DFT results

crystal & symmetry & system & theory & remark & E$_{surf}$ [J m-2] & experiment \\
\hline
α′-CoFe & - & (110) surface, 9.9 Å slab & PBEsol & - & 2.66 & - \\
SnPtTe$_4$ & C2/m & (100) surface, 10.9 Å slab & PET-OMat-S (machine-learned potential) & - & -0.01 & - \\
FeSbS & P2$_1$/c & (010) surface, 8.8 Å slab & SevenNet-l3i5 (machine-learned potential) & - & 0.66 & - \\
HgZnSSe & R3m & (11$\bar{2}$0) surface, 6.2 Å slab & MACE-MPA-0 (machine-learned potential) & - & 0.25 & - \\
ordered In$_{0.5}$Ga$_{0.5}$Te & R$\bar{3}$m & (11$\bar{2}$0) surface, 6.4 Å slab & PET-MAD-S 1.6 (machine-learned potential) & - & 0.33 & - \\
ZrN & P6$_3$/mmc & (10$\bar{1}$0) surface, 11.0 Å slab & PBE & doubtful: it includes the strain energy of another functional's geometry & 2.05 & - \\
TiN & - & (001) surface, 6.4 Å slab & PW91 & doubtful: it includes the strain energy of another functional's geometry & 1.25 & - \\
t-ZrO$_2$ & - & (100) surface, 3.6 Å slab & PBE & doubtful: it includes the strain energy of another functional's geometry & 0.98 & ZrO2 (tetragonal, P42/nmc): mean surface energy = 0.9 J/m² (nanostructure, surface enthalpy, nanocrystalline samples, area from XRD crystallite size, oxide melt solution calorimetry) \\
LiMgAs & P4/nmm & (100) surface, 9.8 Å film & rev-vdW-DF2 & doubtful: it includes the strain energy of another functional's geometry & 1.00 & - \\
K$_3$AuGe$_4$ & Pmmn & (100) surface, 9.9 Å slab & r2SCAN & doubtful: it includes the strain energy of another functional's geometry & 0.39 & - \\
KZnBi & P4/nmm & (100) surface, 9.4 Å film & PBEsol & - & 0.30 & - \\
In$_2$NP & P3m1 & (11$\bar{2}$0) surface, 3.9 Å slab & PET-OMAD-S (machine-learned potential) & - & 0.47 & - \\
Pb$_3$SSe$_2$ & Immm & (001) surface, 19.6 Å slab & PBE+SOC & doubtful: it includes the strain energy of another functional's geometry & 0.31 & - \\
Co$_3$Ni$_2$ & C2/m & (001) surface, 11.6 Å slab & MEAM (force field) & - & 2.14 & - \\
Rb$_2$PdC$_2$ & P$\bar{3}$m1 & (11$\bar{2}$0) surface, 5.3 Å slab & r2SCAN & - & 0.26 & - \\
TaMn$_2$Al & Fm$\bar{3}$m & (110) surface, 8.4 Å slab & SevenNet-l3i5 (machine-learned potential) & - & 1.91 & - \\
ClK$_2$PPb(100) slab & Cmmm & 6.5 Å film & r2SCAN & - & 0.06 & - \\
ordered Hf$_{0.5}$Zr$_{0.5}$O$_2$ & Pmmn & (100) surface, 3.5 Å slab & LDA & - & 1.21 & - \\
β-CuCl & - & (10$\bar{1}$0) surface, 9.9 Å slab & r2SCAN & doubtful: the cells may differ in a second way, such as a distortion that only some of them made, so their differences needn't come from the stated change & -0.03 & - \\
SiO2 & Pna21 & (010) surface, 7.1 Å film & PET-OMat-S+D3(BJ) (machine-learned potential) & - & 2.06 & SiO2 (amorphous): mean surface energy = 0.259 J/m² (296 K, surface enthalpy, dried precipitated silica gel, heat of solution calorimetry) \\
ordered GaP$_{0.8}$As$_{0.2}$ & Imm2 & (100) surface, 5.9 Å slab & LDA & doubtful: it includes the strain energy of another functional's geometry & 1.00 & - \\
CrB-type CaSi & Cmcm & (001) surface, 9.7 Å film & PBE & - & 0.78 & - \\
ordered Ba$_{0.5}$Sr$_{0.5}$O & P4/mmm & (110) surface, 8.0 Å slab & PBE & doubtful: it includes the strain energy of another functional's geometry & 0.33 & - \\
ordered InP$_{0.8}$As$_{0.2}$ & Imm2 & (100) surface, 6.4 Å slab & MACE-MPA-0+D3(BJ) (machine-learned potential) & - & 0.75 & - \\